Simulation summary

formula; symmetry; case; functional; remark; result; experiment
La-Y-Pd compound LaY2Pd9; P4/mmm, no. 123; point defect Cu(Pd) (site 2 of 4), sublattice concentration 1/18; DFT-r2SCAN; -; "a-axis length 4.119 angstrom; lattice parameter c 12.38 angstrom; average nearest-neighbor distance at the 12-coordinate dopant site 2.885 angstrom; relative change in volume per atom -0.593 %"; -
TaW3Mo8; Immm; (001) surface, 9.4 Å film; DFT-HSE06; -; WF 3.94 eV; -
Ca-Cu-Al compound Ca2CuAl3; P6_3/mmc, no. 194; -; DFT-PBEsol; -; volume 19.7 Å³ per atom; -
Fe2SN3; Pm, no. 6; -; MS1; doubtful: it includes the strain energy of another functional's geometry; ΔE_mix vs. Pnnm FeN2 and Pnnm FeS2 168.0 meV atom⁻¹; -
Cr-Al compound Cr5Al; P4/mmm, no. 123; (101) slab, film thickness 8.2 Å; DFT-PBEsol; doubtful; "DOS within ~0.2 eV of EF 0.885 states/eV per atom; electron spin polarization in an energy window around EF 9.78 %; largest on-site spin moment 2.301 μB"; -
ordered Mg0.8Cd0.2Te; R3m, no. 160; point defect V(Te)[0] (site 3 of 5), 30 atoms per supercell, pure elements as reference; DFT-HSE06; -; formation energy 4.04 eV; -
Mn-Fe-Co compound Mn2Fe2Co; R-3m, no. 166; (10-11) slab, film thickness 6.3 Å; DFT-r2SCAN; -; magnetic moment 3.01 μ_B/atom; -
kyanite (Al2SiO5); -; point defect In(Si) (site 1 of 2), sublattice concentration 1/4; DFT-HSE06; -; "calculated largest Eg near the Fermi energy 3.943 eV; calculated HOMO-LUMO energy gap ΔEHL 2.180 eV; total spin moment per cell 1 μB; largest on-site spin moment 0.483 μB"; undoped Al2SiO5 (kyanite, P-1): band gap = 9.4 eV (300 K, normal-incidence specular reflectance)
Ti-Pt-Au compound TiPtAu7; Imm2, no. 44; -; DFT-r2SCAN; -; ΔHf -0.14 eV per atom; -
calcium rhodium nitride CaRhN; P4/mmm, no. 123; point defect F(N), sublattice concentration 1/8; r2SCAN+rVV10; -; substitutional energy -1.60 eV; -
Mo4S2Se5Te; Pm; -; r2SCAN+D3(BJ); -; "a-axis length 5.701 angstrom; b 3.295 angstrom; lattice parameter c 13.08 angstrom"; -
copper gallium telluride CuGa2Te4; I-42m, no. 121; (101) slab, film thickness 15.5 Å; DFT-r2SCAN; -; WF 5.34 eV; -
Zr3SSe5; P31m, no. 157; -; r2SCAN+D3(BJ); -; volume 25.1 Å³ per atom; -
Ta-Cu-Pt-Pd compound Ta2CuPtPd12; I4/mmm, no. 139; -; DFT-r2SCAN; -; volume 14.9 Å³ per atom; -
w-BN; P63mc; Cu substituting for B, 1 in 24; DFT-r2SCAN; -; "calculated largest Eg near the Fermi energy 4.728 eV; calculated HOMO-LUMO energy gap ΔEHL 0.000 eV"; undoped BN (phase not stated): band gap = 6.4 eV (300 K, indirect)
Zr3MnAl3Si2; P-62m; -; DFT (LDA); -; DOS within ~0.4 eV of EF 0.592 states/eV per atom; -
V9Te7Se; P1, no. 1; -; DFT-HSE06; doubtful: the cells may differ in a second way, such as a distortion that only some of them made, so their differences needn't come from the stated change; DOS within ~0.4 eV of EF 0.392 states/eV per atom; -
Sc-Pt-Cu-Ga compound Sc4PtCu2Ga; R-3m, no. 166; (10-10) slab, film thickness 4.0 Å; r2SCAN+SOC; -; DOS within ~0.2 eV of EF 0.994 states/eV per atom; -
Fe-Pd-Cu compound Fe2Pd6Cu; Fmmm, no. 69; (100) slab, film thickness 5.8 Å; DFT-PBEsol; -; "DOS within ~0.2 eV of EF 0.768 states/eV per atom; largest on-site spin moment 3.307 μB"; -
ordered CdI1.5Br0.5; Pm, no. 6; -; MS-PBEl; doubtful: it includes the strain energy of another functional's geometry; ΔE_mix vs. R-3m CdBr2 and R-3m CdI2 4.499 meV atom⁻¹; -
(010)-oriented Zn2MgS2Te surface; Imm2, no. 44; film thickness 10.2 Å; MS0; -; valence band maximum below the vacuum level 5.29 eV; -
ZnAg2AsS4; I-4, no. 82; point defect Si(As), sublattice concentration 1/4; DFT (LDA); doubtful: the cells may differ in a second way, such as a distortion that only some of them made, so their differences needn't come from the stated change; DOS within ~0.4 eV of EF 0.184 states/eV per atom; -
Au5Ag4In2; Pbam; -; DFT-HSE06; -; calculated band-gap energy 0.00 eV; -
LaIrSbO6; P312; neutral F interstitial, 27-atom cell; DFT-r2SCAN; -; greatest distance moved by any host atom 0.752 angstrom; -
FrAt; Pm-3m, no. 221; point defect Fr(i)[0], periodic cell with 32 atoms; DFT-r2SCAN; -; greatest distance moved by any host atom 1.117 angstrom; -
titanium lead oxide Ti6Pb2O; P-3m1, no. 164; (10-10) slab, film thickness 15.4 Å; DFT-PBEsol; -; WF 4.07 eV; -
ordered Sn0.0625Si0.4375Ge0.5; C2, no. 5; point defect As(Ge) (site 2 of 4), sublattice concentration 1/24; DFT-r2SCAN; -; "a-axis length 7.934 angstrom; b 11.25 angstrom; lattice parameter c 7.929 angstrom; average nearest-neighbor distance at the 4-coordinate dopant site 2.474 angstrom; relative change in volume per atom 0.036 %"; -
PbSnZn2As2Sb2; C2, no. 5; -; vdW-DF2; -; ΔHf -0.09 eV per atom; -
Sc-Hf-Pd-Ga compound ScHfPd4Ga2; P-6m2, no. 187; point defect W(Hf), sublattice concentration 1/4; SevenNet-l3i5 (machine-learned potential); -; substitutional energy 3.10 eV; -
Ti-Cu-Al compound TiCuAl6; Cmmm, no. 65; point defect Cu(Ti)[0], 32 atoms per supercell, pure elements as reference; PET-OMAD-S (machine-learned potential); -; formation energy 1.54 eV; -
Ti-Rh compound TiRh2; Cmmm, no. 65; -; DFT-r2SCAN; -; ΔHf -0.76 eV per atom; -
TaV2W3; P4/mmm; Mo substituting for W (next to 8 V and 6 W), 1 in 12; DFT-PBEsol; -; DOS within ~0.4 eV of EF 0.804 states/eV per atom; -